Mo(110) (clean surface), bis(ethylbenzene)molybdenum adsorbed on a full inhibitor layer of bis(dimethylamino)dimethylsilane (bound by SiMe2(NMe2)2 → SiC6H17N2* + ½ H2; 2.0 per nm²), less one molecule per cell,, in-plane cell area 1.54 nm², pressure of the gas 10 Pa; transition-state theory on r²SCAN+rVV10 (remark: not checked against measurements; a structure isn't fully relaxed; with estimated vibrations); log10(equilibrium coverage) of the molecularly adsorbed species at 250 °C, as a fraction of sites and with reactions neglected: 0.0
amorphous HfO2 with 6.7 OH per nm², methoxo(methyl)bis(methylcyclopentadienyl)hafnium adsorbed on a full inhibitor layer of butanethiol (bound by BuSH + OH* → C4H9S* + H2O; 3.3 per nm²), less one molecule per cell,, 1.19 nm² cell, gas at 10 Pa; transition-state theory on optB88-vdW//r²SCAN+rVV10 (remark: not checked against measurements; one patch of a glass that a learned potential made; with estimated vibrations); log10(equilibrium coverage) of the molecularly adsorbed species at 250 °C, as a fraction of sites and with reactions neglected: -4.2
ruthenium (0001) with 100% of its fcc hollows filled by adsorbed H, (cyclopentadienyl)tris(dimethylamido)hafnium adsorbed, in-plane cell area 1.01 nm², pressure of the gas 10 Pa; transition-state theory on rev-vdW-DF2//r²SCAN+rVV10 (remark: not checked against measurements; a lower, reacted state exists; another reaction may be faster); log10(equilibrium coverage) of the molecularly adsorbed species at 250 °C, as a fraction of sites and with reactions neglected: -7.8
amorphous Si3N4 film surface with NH2 and NH site densities of 4.3 and 4.3 nm⁻², respectively, (cyclopentadienyl)tris(dimethylamido)hafnium adsorbed on a full inhibitor layer of benzotriazole (bound by benzotriazole + NH2* → C6H4N3* + NH3; 3.4 per nm²), less one molecule per cell,, in-plane cell area 1.16 nm², pressure of the gas 10 Pa; transition-state theory on r²SCAN+rVV10 (remark: not checked against measurements; one patch of a glass that a learned potential made; the slab has a lower form; with estimated vibrations); log10(equilibrium coverage) of the molecularly adsorbed species at 250 °C, as a fraction of sites and with reactions neglected: -6.5
clean TiN(100) surface, SiH2I2 adsorbed on a full inhibitor layer of butanethiol (bound by BuSH → C4H9S* + ½ H2; 5.6 per nm²), in-plane cell area 1.78 nm², pressure of the gas 10 Pa; transition-state theory on r²SCAN+rVV10 (remark: not checked against measurements; the reference layer relaxed to a lower form; with estimated vibrations); log10(equilibrium coverage) of the molecularly adsorbed species at 400 °C, as a fraction of sites and with reactions neglected: -11.7
amorphous MoO3 with 4.1 OH/nm² (model of the native oxide on Mo), HfCl4 adsorbed on a full inhibitor layer of butylphosphonic acid (bound by BuPO3H2 + OH* → PC4H10O3* + H2O; 3.4 per nm²), less one molecule per cell,, in-plane cell area 1.46 nm², pressure of the gas 10 Pa; transition-state theory on rev-vdW-DF2//r²SCAN+rVV10 (remark: not checked against measurements; one patch of a glass that a learned potential made; the reference layer relaxed to a lower form; with estimated vibrations); log10(equilibrium coverage) of the molecularly adsorbed species at 250 °C, as a fraction of sites and with reactions neglected: -3.8
amorphous SiO2 with 4.1 OH per 100 Å² of surface, tricarbonyl(cycloheptatriene)molybdenum adsorbed on a full inhibitor layer of trimethoxy(propyl)silane (bound by Si(nPr)(OMe)3 + H* → SiC5H13O2* + CH4O; 2.8 per nm²), less one molecule per cell,, in-plane cell area 1.45 nm², pressure of the gas 10 Pa; transition-state theory on optB88-vdW//r²SCAN+rVV10 (remark: not checked against measurements; one patch of a glass that a learned potential made; the slab has a lower form; with estimated vibrations); log10(equilibrium coverage) of the molecularly adsorbed species at 250 °C, as a fraction of sites and with reactions neglected: -3.0
W(110) (clean surface), MoCl5 adsorbed on a full inhibitor layer of p-toluidine (bound by toluidine → C7H8N* + ½ H2; 2.0 per nm²), less one molecule per cell,, in-plane cell area 1.48 nm², pressure of the gas 10 Pa; transition-state theory on r²SCAN+rVV10 (remark: not checked against measurements; with estimated vibrations); log10(equilibrium coverage) of the molecularly adsorbed species at 400 °C, as a fraction of sites and with reactions neglected: 0.0
H-terminated Si(110) (one H per top-layer Si atom), SnCl4 adsorbed, in-plane cell area 1.25 nm², pressure of the gas 10 Pa; transition-state theory on rev-vdW-DF2//r²SCAN+rVV10 (remark: not checked against measurements); log10(equilibrium coverage) of the molecularly adsorbed species at 250 °C, as a fraction of sites and with reactions neglected: -9.6
a-Si2N2O with mixed termination (1.7 NH2 + 3.4 OH + 3.4 NH per nm²), (tert-butyl)phosphine adsorbed, in-plane cell area 1.18 nm², pressure of the gas 10 Pa; transition-state theory on HSE06-D3(BJ)//r²SCAN+rVV10 (remark: not checked against measurements; one patch of a glass that a learned potential made; the slab has a lower form); log10(equilibrium coverage) of the molecularly adsorbed species at 250 °C, as a fraction of sites and with reactions neglected: -6.7
Cu(111) (clean surface), tetrakis(dimethylamido)hafnium adsorbed on a full inhibitor layer of butylphosphonic acid (bound by BuPO3H2 → PC4H10O3* + ½ H2; 5.4 per nm²), less one molecule per cell,, in-plane cell area 1.48 nm², pressure of the gas 10 Pa; transition-state theory on r²SCAN+rVV10 (remark: not checked against measurements; the reference layer relaxed to a lower form; with estimated vibrations); log10(equilibrium coverage) of the molecularly adsorbed species at 250 °C, as a fraction of sites and with reactions neglected: -10.8
hydroxylated m-ZrO2(-111), bridging OH coverage 4.5 nm⁻², tricarbonyl(trimethylenemethane)ruthenium adsorbed on a full inhibitor layer of trimethoxy(propyl)silane (bound by Si(nPr)(OMe)3 + H* → SiC5H13O2* + CH4O; 2.3 per nm²), less one molecule per cell,, in-plane cell area 1.33 nm², pressure of the gas 10 Pa; transition-state theory on r²SCAN+rVV10 (remark: not checked against measurements; with estimated vibrations); log10(equilibrium coverage) of the molecularly adsorbed species at 250 °C, as a fraction of sites and with reactions neglected: -2.4
amorphous Al2O3 with 7.2 OH per 100 Å² of surface, MoCl5 adsorbed on a full inhibitor layer of 1,3-diisopropylimidazol-2-ylidene (bound by IiPr → IiPr*; 0.9 per nm²), in-plane cell area 1.11 nm², pressure of the gas 10 Pa; transition-state theory on HSE06-D3(BJ)//r²SCAN+rVV10 (remark: not checked against measurements; one patch of a glass that a learned potential made; the slab has a lower form; with estimated vibrations); log10(equilibrium coverage) of the molecularly adsorbed species at 400 °C, as a fraction of sites and with reactions neglected: -0.2
amorphous TiO2 with 4.1 OH per 100 Å² of surface, H2 adsorbed on a full inhibitor layer of butanethiol (bound by BuSH + OH* → C4H9S* + H2O; 2.7 per nm²), in-plane cell area 1.46 nm², pressure of the gas 10 Pa; transition-state theory on rev-vdW-DF2//r²SCAN+rVV10 (remark: r2SCAN+rVV10 missed its lab check on layers' densities and losses; one patch of a glass that a learned potential made); log10(equilibrium coverage) of the molecularly adsorbed species at 250 °C, as a fraction of sites and with reactions neglected: -7.4
clean (100) surface of Si0.5Ge0.5 with p(2×2) ordering of buckled dimers, SiH4 adsorbed, in-plane cell area 1.22 nm², pressure of the gas 10 Pa; transition-state theory on HSE06-D3(BJ)//r²SCAN+rVV10 (remark: not checked against measurements; one random arrangement of the alloy); log10(equilibrium coverage) of the molecularly adsorbed species at 250 °C, as a fraction of sites and with reactions neglected: -5.6
Cu2O(100) with 5.6 bridging OH per 100 Å² (model for the native oxide on copper), H2O adsorbed on a full inhibitor layer of 3-hexyne (bound by hexyne + H* → C6H11*; 2.8 per nm²), in-plane cell area 1.43 nm², pressure of the gas 10 Pa; transition-state theory on HSE06-D3(BJ)//r²SCAN+rVV10 (remark: r2SCAN+rVV10 missed its lab check on layers' densities and losses); log10(equilibrium coverage) of the molecularly adsorbed species at 250 °C, as a fraction of sites and with reactions neglected: -7.5